Calculated properties

r²SCAN gives Mo substituting for In in zinc-blende InP (in its lowest form at each charge) (remark: the spin is unsure) a donor level (0/+1) above E$_v$ of 0.88 eV, a pressure dependence of the (+1/0) level above E$_V$, d(E$_T$ − E$_V$)/dP of -17 meV/GPa and a pressure coefficient of the (+1/0) transition level relative to the conduction band, as depth below the CBM of 103 meV/GPa. r²SCAN gives Si on N's site next to interstitial H in beta-Si3N4 (P63/m) (on the N site with 3 Si neighbours at a mean 1.74 Å, net spin 0 μB at charge +2 and 1 μB at charge +1, in a metastable form at charge +2) (remark: one charge is never the lowest (negative U); the pair isn't bound at some charges; this method missed its lab check) a double donor level (+1/+2) above E$_v$ of 0.82 eV and a double donor level (+1/+2) below E$_c$ of 4.16 eV. DD-r²SCAN predicts that La on Zr's site next to Ta on Zr's site in monoclinic ZrO2 (P21/c) (in its lowest form at each charge) (remark: not checked against measurements) has an acceptor ionization energy (-1/0) of 5.13 eV, a pressure dependence of the (0/-1) level above E$_V$, d(E$_T$ − E$_V$)/dP of 16 meV/GPa and a pressure coefficient of the (0/-1) transition level relative to the conduction band, as depth below the CBM of -14 meV/GPa. DD-RSH-CAM gives the Zn interstitial in cubic diamond (C) (remark: a lower state may be missing; not converged with the cell's size; this method missed its lab check) an acceptor ionization energy (-1/0) of 2.84 eV, an acceptor level (-1/0) below E$_c$ of 2.72 eV, a double acceptor level (-2/-1) above E$_v$ of 5.01 eV and a double acceptor level (-2/-1) below E$_c$ of 0.55 eV. r²SCAN with HSE06 band edges gives the Si interstitial in baddeleyite-type HfO$_2$ (remark: a lower state may be missing; the host's gap may be too narrow) a transition level (-2/0) above E$_v$ of 4.99 eV and a transition level (-2/0) below E$_c$ of 0.69 eV. HSE06 gives Cr substituting for Mg in MgZnSe$_2$ (P$\bar{4}$m2) (an ordered alloy) (remark: less sure for a partly filled d or f shell; the host's gap may be too narrow; this method missed its lab check) a donor level (0/+1) above E$_v$ of 0.76 eV, a donor ionization energy (0/+1) of 2.19 eV, an acceptor ionization energy (-1/0) of 2.56 eV and an acceptor level (-1/0) below E$_c$ of 0.38 eV. r²SCAN predicts that a vacancy–Hf defect pair (V$_{\mathrm{Al}}$–Hf$_{\mathrm{Al}}$) in theta-Al$_2$O$_3$ (in its lowest form at each charge) (remark: its two charges lie on unlike sites or axes; not checked against measurements) has a double acceptor level (-2/-1) above E$_v$ of 1.20 eV, a pressure dependence of the (-1/-2) level above E$_V$, d(E$_T$ − E$_V$)/dP of -17 meV/GPa and a pressure coefficient of the (-1/-2) transition level relative to the conduction band, as depth below the CBM of 62 meV/GPa. r²SCAN+rVV10 on r²SCAN geometries predicts that an extra Ir atom in hydrogenated amorphous silicon carbide (SiC:H) with 42% H (mean over cells' lowest sites) (remark: not checked against measurements; the glass is a bond-switching model; charge or spin leaves the guest in some cells) has a donor level (0/+1) above E$_v$ of 0.63 eV and an acceptor ionization energy (-1/0) of 1.38 eV. HISS predicts that a vacancy–N defect pair (V$_{\mathrm{Zn}}$–N$_{\mathrm{O}}$) in B4 ZnO (net spin 2 μB at charge -1 and 1 μB at charge -2) (remark: one charge is never the lowest (negative U); this method missed its lab check) has a double acceptor level (-2/-1) above E$_v$ of 1.96 eV and a double acceptor level (-2/-1) below E$_c$ of 1.50 eV. HSE06 predicts that the Cr interstitial in rhombohedral BaTiO$_3$ (R3m) (remark: a lower state may be missing; less sure for a partly filled d or f shell; a charge may not be stable; an unsure finite-size correction; the carriers may be the host's own; the host's gap is unsure; this method missed its lab check) has a transition level (+5/+6) above E$_v$ of 0.18 eV. DD-RSH-CAM predicts that K substituting for Mo in 3R-MoS$_2$ (remark: a charge may not be stable) has a triple acceptor level (-3/-2) above E$_v$ of 1.21 eV and a triple acceptor level (-3/-2) below E$_c$ of 0.11 eV. HSE06 gives Rh substituting for Al in Ga$_3$AlP$_4$ (P$\bar{4}$3m) (an ordered alloy) (remark: less sure for a partly filled d or f shell; a lower state may be missing; a charge may not be stable) a donor level (0/+1) above E$_v$ of 0.87 eV, a donor ionization energy (0/+1) of 1.42 eV, an acceptor ionization energy (-1/0) of 0.88 eV and an acceptor level (-1/0) below E$_c$ of 1.41 eV. r²SCAN with HSE06 band edges gives Ti substituting for C in Si$_2$CN$_4$ (Aea2) (remark: less sure for a partly filled d or f shell; a charge may not be stable; an unsure finite-size correction; the carriers may be the host's own; the host's gap may be too narrow; this method missed its lab check) a transition level (-4/-3) above E$_v$ of 5.51 eV and a transition level (-4/-3) below E$_c$ of 0.26 eV. r²SCAN gives an Al interstitial in wurtzite AlN (P6$_3$mc) (net spin 1 μB at charge +2 and 0 μB at charge +1) (remark: one charge is never the lowest (negative U); this method missed its lab check) a double donor level (+1/+2) above E$_v$ of 3.04 eV and a double donor level (+1/+2) below E$_c$ of 1.86 eV. r²SCAN with HSE06 band edges gives Cr on Al's site in InAl3As4 (P-43m) (an ordered alloy) (remark: less sure for a partly filled d or f shell; this method missed its lab check) a donor level (0/+1) above E$_v$ of 0.38 eV, a donor ionization energy (0/+1) of 1.77 eV, an acceptor ionization energy (-1/0) of 1.20 eV and an acceptor level (-1/0) below E$_c$ of 0.95 eV. DD-RSH-CAM gives the Ag interstitial in MgAl$_2$O$_4$ spinel (Fd$\bar{3}$m) (remark: a lower state may be missing; less sure for a partly filled d or f shell; the host's gap may be too wide; this method missed its lab check) a triple donor level (+2/+3) above E$_v$ of 1.86 eV, a triple donor level (+2/+3) below E$_c$ of 7.37 eV, a double donor level (+1/+2) above E$_v$ of 2.60 eV, a double donor level (+1/+2) below E$_c$ of 6.64 eV, a transition level (-1/+1) above E$_v$ of 8.10 eV and a transition level (-1/+1) below E$_c$ of 1.14 eV. G₀W₀@r²SCAN + r²SCAN relaxation energies gives Zr substituting for Zn in Zn$_4$SeS$_3$ (P$\bar{4}$3m) (an ordered alloy) (remark: less sure for a partly filled d or f shell; the host's gap may be too narrow; not converged with the cell's size; not checked against measurements) a double donor level (+1/+2) above E$_v$ of 1.96 eV. HSE06 predicts that the Pd interstitial in rutile GeO$_2$ (P4$_2$/mnm) (remark: a lower state may be missing; less sure for a partly filled d or f shell; the host's gap may be too narrow; this method missed its lab check) has a transition level (+3/+4) above E$_v$ of 0.55 eV, a transition level (+3/+4) below E$_c$ of 3.23 eV, a triple donor level (+2/+3) above E$_v$ of 1.59 eV, a triple donor level (+2/+3) below E$_c$ of 2.18 eV, a double donor level (+1/+2) above E$_v$ of 2.61 eV and a double donor level (+1/+2) below E$_c$ of 1.16 eV.